Calculated properties

MACE-MPA-0 (machine-learned potential) predicts that GeHf2O6 (C222, #21) has an E_f of -2.89 eV/atom.